Computed values

r²SCAN with HSE06 band edges run on AlInCu2Se4 in I-42m, Sn replacing In (Sn_In), under the most favorable growth conditions for the defect finished: formation energy in the +1 charge state with the Fermi level at the valence band maximum = -0.15 eV, formation energy in the 0 charge state with the Fermi level at the valence band maximum = 0.67 eV, formation energy in the -1 charge state with the Fermi level at the valence band maximum = 1.86 eV
r²SCAN+rVV10 with HSE06 band edges run on α-BeI2, Be vacancy (V_Be) finished: unpaired electron count at charge +1 = 1, unpaired electron count at charge -1 = 1, unpaired electron count at charge -2 = 0.00
r²SCAN with HSE06 band edges run on InCuSrS3 in P21/m, Cu antisite on the In site (Cu_In), under the most favorable growth conditions for the defect (remark: further charges may be stable) finished: formation energy in the -2 charge state with the Fermi level at the valence band maximum = 2.05 eV, formation energy in the -4 charge state with the Fermi level at the valence band maximum = 6.20 eV
r2SCAN meta-GGA run on CaP4 in P21/c, (001) facet, outermost layer P, subsurface P and P, from the bulk band edges finished: valence band maximum below the vacuum level = 5.21 eV
r²SCAN with HSE06 band edges run on β-Ca3N2, N vacancy (V_N), under the most favorable growth conditions for the defect (remark: further charges may be stable) finished: formation energy in the +3 charge state with the Fermi level at the valence band maximum = -0.36 eV, formation energy in the +2 charge state with the Fermi level at the valence band maximum = -1.32 eV, formation energy in the +1 charge state with the Fermi level at the valence band maximum = -0.37 eV, formation energy in the 0 charge state with the Fermi level at the valence band maximum = 1.33 eV
HSE06 hybrid DFT run on scheelite WCaO4, W antisite on the Ca site (W_Ca) finished: (4+/3+) transition level above the valence band = 1.42 eV, (4+/3+) transition level below the conduction band = 4.27 eV, (3+/2+) triple donor level above the valence band = 2.81 eV, (3+/2+) triple donor level below the conduction band = 2.88 eV, (2+/+) double donor level above the valence band = 4.10 eV, (2+/+) double donor level below the conduction band = 1.59 eV
HSE06 hybrid DFT run on GaSb, migration of the B interstitial, zinc-blende, q = +1 finished: migration energy for three-dimensional diffusion = 0.90 eV
r2SCAN meta-GGA run on TaTi3C4 in Cmmm, (110) facet, outermost layer a half-occupied layer of Ti, subsurface 2 C finished: average surface stress (fxx + fyy)/2 (positive in tension) = -0.9 N/m
r²SCAN+rVV10 run on C5H3ClCuN2O2 in Pbcm finished: layer thickness d (between outermost atomic centres) = 8.02 Å, bulk layer spacing d = 6.42 Å, d_min (interlayer, atom to atom) = 2.68 Å
r2SCAN meta-GGA run on rocksalt NaCl, (110) facet, outermost layer a half-occupied layer of NaCl, subsurface NaCl, from the bulk band edges finished: CBM depth below vacuum = 1.04 eV; vs observed: NaCl (rock salt, Fm-3m): electron affinity = 0.5 eV (single crystal, from lowering of Na work function at Na colloids in NaCl, photoconductivity versus photoemission threshold)
HSE06 hybrid DFT run on HfSiO4 in I41/amd, Hf vacancy (V_Hf) finished: net spin magnetic moment ms at defect charge 0 = 0 μB, net spin magnetic moment ms at defect charge -2 = 0 μB
r2SCAN meta-GGA run on ZrTaSb in I4/mmm, (101) surface, ending in half a plane of Ta over Sb finished: average surface stress (fxx + fyy)/2 (positive in tension) = 0.9 N/m
r2SCAN meta-GGA run on Rh2Gd in Fd-3m, (311) facet, outermost layer a half-occupied layer of Rh, subsurface Gd finished: specific surface energy = 1.86 J/m²
r2SCAN meta-GGA run on MgSrGe in Pnma, (100) facet, outermost layer Sr, subsurface Mg finished: average surface stress (fxx + fyy)/2 (positive in tension) = 0.9 N/m
HSE06 hybrid DFT run on CaBaTe4 in P4/nbm, I replacing Te (I_Te) finished: (+/0) donor level above the valence band = 0.06 eV, (+/0) donor level below the conduction band = 0.79 eV, (0/-) acceptor level above the valence band = 0.35 eV, (0/-) acceptor level below the conduction band = 0.51 eV
r²SCAN+rVV10 run on Sb2Te2S in Pnma, (011) facet, outermost layer Te, subsurface Sb, from the bulk band edges finished: CBM depth below vacuum = 4.71 eV